Computed values

| Compound | System | Method | Remark | Result |
|---|---|---|---|---|
| 2H-phase MoSe2 (P63/mmc) with 1% As-for-Se substitution (dopant concentration 3.2×10²⁰ cm⁻³) | bulk layered material, ordered neutral dopants, lattice constants fixed at pristine r2SCAN+rVV10 values, SOC neglected | r2SCAN on r2SCAN+rVV10 geometries | not checked against measurements | hole Fermi energy Ev − EF of the undoped host at equal hole density in the rigid-band approximation 0.180 eV; g(EF) of the undoped host in the rigid-band model at equal hole concentration 2.7e+21 per eV per cm³ |
| hexagonal WS2 (2H, P63/mmc) with 12.5% Nb occupancy of the W site (2.3×10²¹ Nb atoms/cm³) | bulk layered material, ordered neutral dopants, lattice constants fixed at pristine r2SCAN+rVV10 values, SOC neglected | TASK on r2SCAN+rVV10 geometries | not checked against measurements | hole Fermi energy Ev − EF of the undoped host at equal hole density in the rigid-band approximation 0.754 eV; g(EF) of the undoped host in the rigid-band model at equal hole concentration 9.5e+21 per eV per cm³ |
| hexagonal WSe2 (2H, P63/mmc) with 12.5% Nb occupancy of the W site (2.0×10²¹ Nb atoms/cm³) | bulk layered material, ordered neutral dopants, lattice constants fixed at pristine r2SCAN+rVV10 values, SOC neglected | HSE06 on r2SCAN+rVV10 geometries | not checked against measurements | hole Fermi energy Ev − EF of the undoped host at equal hole density in the rigid-band approximation 0.462 eV; g(EF) of the undoped host in the rigid-band model at equal hole concentration 1.1e+22 per eV per cm³ |
| bulk InP (F-43m) in which 3.7% of the phosphorus sites are occupied by carbon (impurity density 7.3×10²⁰ cm⁻³) | regular array of uncharged dopant atoms, r2SCAN+rVV10-optimized cell of the undoped host, spin-orbit effects omitted | LAK on r2SCAN geometries | not checked against measurements | depth of the Fermi level below the VBM 0.177 eV; energy difference between the conduction band edge and the Fermi level (Ec − EF) 1.605 eV |